DFT results

low-density amorphous InGaZnO4 (4.75 g/cm³), H atom (neighbours Zn at 1.76 Å (which has 3 O), Zn at 1.78 Å (4 O); nearest O at 2.26 and 2.35 Å) with the most spin in its sphere at interstitial H (charge 0; as H on metal; nearest metals Zn at 1.8 Å, Zn at 1.8 Å, In at 2.7 Å, Ga at 2.9 Å and In at 3.1 Å) by DFT (r2SCAN) (remark: a learned potential made the glass; the structure isn't a minimum in HSE06; this form is never the stable one in HSE06) → local s spin magnetization inside the PAW sphere 0.189 electrons
amorphous In2O3 (a-In2O3), In atom (neighbours O at 2.06, 2.10, 2.17, 2.20 and 2.44 Å; nearest metal In at 3.29 Å; 1.91 Å from the defect) at an O vacancy (charge +1; the missing O was bonded to 4 In; nearest metals In at 1.9 Å, In at 2.2 Å, In at 2.3 Å, In at 2.6 Å and In at 3.6 Å) by DFT (r2SCAN) (remark: a learned potential made the glass; it may ionize in a larger cell; this form is never the stable one in HSE06) → local s spin magnetization inside the PAW sphere 0.026 electrons, spin-up minus spin-down p occupancy of the atom's PAW sphere 0.021 electrons, spin-up minus spin-down d occupation in the atom's PAW sphere 0.005 electrons
amorphous Ga2O3 (a-Ga2O3), O atom (neighbours Ga at 1.85 Å (which has 3 O), Ga at 1.91 Å (5 O), Ga at 1.95 Å (5 O); 2.91 Å from the defect) at an O vacancy (charge +1; the missing O was bonded to 3 Ga; nearest metals Ga at 1.7 Å, Ga at 2.0 Å, Ga at 2.3 Å, Ga at 3.1 Å and Ga at 3.6 Å) by LAK on r²SCAN geometries (remark: a learned potential made the glass; this form is never the stable one in HSE06) → local s spin magnetization inside the PAW sphere 0.006 electrons, spin-up minus spin-down p occupancy of the atom's PAW sphere 0.060 electrons